Simulation summary

Task: estimate the DFT-LDA result for LaKO2 in P63/mmc, No. 194 (remark: doubtful).
Answer: direction-averaged hole mass m_h (harmonic mean) 1.748 m_e

Task: estimate the DFT (PBEsol) result for Cd2Br5Cl in C2, No. 5.
Answer: direction-averaged hole mass m_h (harmonic mean) 2.214 m_e, modulus of rigidity (Hill average) 1.84 GPa, VRH Young's modulus 4.67 GPa, highest phonon frequency at q = 0 for the cell used in the calculation 247.7 1/cm, mixing enthalpy with respect to C2 CdBr3 and C2 CdCl3 -14.87 meV per atom and VRH Poisson's ratio 0.267